Calculated properties

When a neutral vacant zirconium site in Zr<sub>2</sub>TaC<sub>3</sub> (zirconium tantalum carbide) in #164 (24-atom cell, from the pure elements) is calculated with GGA-PBEsol, the E<sub>f</sub> is 8.13 eV. When a neutral vacant oxygen site (3-fold site) in kyawthuite (bismuth antimonate) (36-atom cell, from the pure elements) is calculated with PBE+D3 (remark: doubtful: it includes the strain energy of another functional's geometry), the E<sub>f</sub> is 2.18 eV. When a neutral vacant nitrogen site in indium mononitride in #216 (32-atom cell, N-rich) is calculated with r²SCAN, the E<sub>f</sub> is 1.76 eV. When neutral tin on the germanium site (next to 1 Ge and 3 Sn) in ordered Sn<sub>0.5</sub>Ge<sub>0.25</sub>Si<sub>0.25</sub> in #156 (32-atom cell, from the pure elements) is calculated with GGA-PBEsol, the E<sub>f</sub> is 0.25 eV.